Task: estimate the LDA result for a two-dimensional crystal of Ge<sub>2</sub>SSe (space group #26) (2 layers) (remark: doubtful).
Answer: CBM depth below vacuum 3.9 eV

Task: estimate the rVV10 result for a sheet of MoSSe (space group P-3m1) (3 layers).
Answer: calculated minimum direct energy gap 1.614 eV

Q: What does WC give for a two-dimensional crystal of Zr<sub>2</sub>S<sub>2</sub>SeTe (space group #6) (2 layers) (remark: doubtful)?
A: The work function Φ is 5.0 eV.

Task: estimate the PET-OMat-S (machine-learned potential) result for a (11-20)-oriented surface of HfWN<sub>2</sub> (space group #187) (8.8 Å film).
Answer: surface energy σ 2.0 J/m^2

Q: What does revPBE+D3(BJ) give for a (10-10)-oriented surface of wurtzite GeC (space group #186) (14.1 Å film, hydrogen-capped)?
A: The calculated minimum direct energy gap is 2.765 eV.

Q: What does PBE give for the neutral Ga vacancy in Cu<sub>2</sub>AlGaS<sub>4</sub> (space group #164) (32-atom cell) (remark: doubtful)?
A: The net μ<sub>spin</sub> per cell is 0.311 μ_B and the maximum site-projected spin moment is 0.019 μ_B.

Q: What does PBEsol give for Mg<sub>2</sub>AlInP<sub>2</sub>O<sub>10</sub> (space group #4) (remark: doubtful)?
A: The m<sub>h</sub>* (harmonic average over directions) is 4.956 m₀.

Q: What does r2SCAN give for In<sub>4</sub>Ga<sub>2</sub>P<sub>3</sub>As<sub>3</sub> (space group #8)?
A: The m<sub>h</sub>* (harmonic average over directions) is 0.120 m₀.